Computed values

Task: estimate the ωB97M-V/SMD//B3LYP-D4 with no outer waters result for aqueous [Zn(C2H4N4)(H2O)5]²⁺ (octahedral, singlet, ligand bound by 1 ring N, protonated at ring N; ligand, in any protonation state: 3-amino-1,2,4-triazole).
Answer: Wiberg bond index between Zn and the ring N of the ligand 0.18, smallest Wiberg bond order among the Zn–OH2 bonds 0.10 and max. WBI(Zn–OH2) 0.11

Q: What does ωB97M-V/SMD//B3LYP-D4 with no outer waters give for [Zn(C5H5N)(H2O)5]²⁺ in aqueous solution (octahedral, singlet, ligand bound by 1 ring N; ligand, in any protonation state: pyridine)?
A: The Wiberg bond index between Zn and the ring N of the ligand is 0.17, the smallest Wiberg bond order among the Zn–OH2 bonds is 0.10 and the max. WBI(Zn–OH2) is 0.11.

Q: What does ωB97M-V/SMD//B3LYP-D4 with no outer waters give for [Zn(C3H4N2)2(H2O)4]²⁺ in aqueous solution (octahedral, singlet, ligand bound by 2 ring N, protonated at ring N ×2; ligand, in any protonation state: pyrazole)?
A: The Wiberg bond index between Zn and the ring N of the ligand is 0.16, the smallest Wiberg bond order among the Zn–OH2 bonds is 0.09 and the max. WBI(Zn–OH2) is 0.10.

Q: What does ωB97M-V/SMD//B3LYP-D4 with no outer waters give for [Zn(C6H5N3)(H2O)5]²⁺ in aqueous solution (octahedral, singlet, ligand bound by 1 ring N, protonated at ring N; ligand, in any protonation state: benzotriazole)?
A: The Wiberg bond index between Zn and the ring N of the ligand is 0.16, the smallest Wiberg bond order among the Zn–OH2 bonds is 0.10 and the max. WBI(Zn–OH2) is 0.11.